With r²SCAN, we obtain for Li2PbGeSe4 (No. 121) a mean atomic volume of 24.0 Å3/atom.